Compound & Space group & System & Functional & Remark & Result \\
\hline
orthorhombic silicon disulfide & - & uniaxial strain ε = -1.5% along [100] & DD-RSH-CAM & - & theoretical band gap 5.11 eV \\
BaSrScSbO6 & Cm & - & r²SCAN & doubtful: the cell and its end members may not have kept one structure & alloy formation enthalpy from the C2/m parent compounds Sr$_{2}$ScSbO$_{6}$ and Ba$_{2}$ScSbO$_{6}$ 11.41 meV/atom \\